DFT results

Compound & System & Method & Remark & Arrhenius activation energy E$_a$ with the adsorbed state as initial state, T = 250 °C [eV] & log10 of the rate constant from the adsorbed state in s⁻¹ at 250 °C & log10 of the backward rate constant (s⁻¹) at 250 °C & log10 of the reactive uptake coefficient at 250 °C \\
\hline
amorphous SiO$_2$ surface bearing 4.1 OH groups per nm² & reaction O-H* + Ru(EtCp)(NC4H4) → O-Ru(EtCp)* + pyrrole (Ru(EtCp)(NC4H4) = (ethylcyclopentadienyl)(pyrrolyl)ruthenium) at a full inhibitor layer of acetic acid (bound by AcOH + OH* → C2H3O2* + H2O; 3.4 per nm²), less one molecule per cell,, 1.45 nm² cell, gas at 10 Pa & transition-state theory on rev-vdW-DF2//r²SCAN+rVV10 & not checked against measurements; one patch of a glass that a learned potential made; the slab has a lower form; with estimated vibrations & 1.36 & -1.1 & 10.2 & -10.2 \\